intermetallic Y₂PtAu (P4/mmm, no. 123)
functional: WC
formation energy: -1.0 eV per atom

Rb₂PdTeSe (Imm2, no. 44)
functional: r²SCAN+D3(BJ)-ATM
formation energy: -1.0 eV per atom